Formula	Symmetry	Theory	Cell volume per atom [A^3/atom]
Cu₂RhAl₃	P4/mmm, #123	r2SCAN meta-GGA	13.0
Ni5CuIn9	P31m	PET-OMat-S (machine-learned potential)	18.4
Y₄H₁₁F	Cm, #8	PET-MAD-S 1.6 (machine-learned potential)	9.9
Mo₅Ni₄	I4/mmm, #139	PET-OMat-S (machine-learned potential)	13.5